Simulation summary

crystal	case	functional	remark	calculated band-gap energy (counting any defect levels) [eV]
Ba-doped monoclinic HfO$_2$ (P21/c) with Ba on 6.25% of cation sites and charge-compensating vacancies on 3.12% of O sites	epitaxially strained to the (001) plane of the polar phase at 0% biaxial strain, in its own lowest-energy orientation, single Hf$_{30}$Ba$_2$O$_{62}$ SQS	HSE06 on r2SCAN+rVV10 geometries	not checked against measurements	5.00